Simulation summary

Crystal & Symmetry & Case & Theory & Result \\
\hline
ordered Hf$_{0.5}$Ti$_{0.5}$N & No. 123 & $\mathrm{Mo_{Hf}}$, 1 in 8 & DFT-PBEsol & density of electronic states g(E) within roughly 0.4 eV on either side of the Fermi level 0.385 states/eV per atom \\
LaRu$_{2}$P$_{2}$ & No. 139 & - & DFT-r2SCAN & density of electronic states g(E) within roughly 0.4 eV on either side of the Fermi level 0.470 states/eV per atom \\
L12 Pt$_{3}$Fe & No. 221 & neutral $\mathrm{V_{Pt}}$, 32-atom cell & revPBE & density of electronic states g(E) within roughly 0.4 eV on either side of the Fermi level 0.940 states/eV per atom; spin polarization near the Fermi level -30.18 %; total magnetic moment per cell 33.7 μB; maximum site-projected spin moment 3.334 μB \\
AgCu$_{5}$Sn$_{2}$ & No. 25 & $\mathrm{Cd_{Sn}}$ (site 1 of 2), 25% Cd & MS2 & density of electronic states g(E) within roughly 0.4 eV on either side of the Fermi level 0.282 states/eV per atom \\
ordered ZrGa$_{0.25}$Al$_{0.75}$ & No. 47 & - & DFT-PBEsol & density of electronic states g(E) within roughly 0.4 eV on either side of the Fermi level 0.717 states/eV per atom \\
TiVO4 & Pmn21 & Cl substituting for O (next to 1 Ti and 2 V), 12.5% Cl & DFT (LDA) & density of electronic states g(E) within roughly 0.4 eV on either side of the Fermi level 0.411 states/eV per atom; spin polarization near the Fermi level 64.27 %; total magnetic moment per cell 2.938 μB; maximum site-projected spin moment 1.309 μB \\
Zr$_{3}$NbC$_{4}$ & No. 166 & neutral $\mathrm{V_{C}}$ (next to 6 Zr), 32-atom cell & DFT-PBEsol & density of electronic states g(E) within roughly 0.4 eV on either side of the Fermi level 0.269 states/eV per atom \\
SrHfSb4 & Aem2 & W substituting for Hf, 1 in 4 & DFT-PBEsol & density of electronic states g(E) within roughly 0.4 eV on either side of the Fermi level 0.569 states/eV per atom \\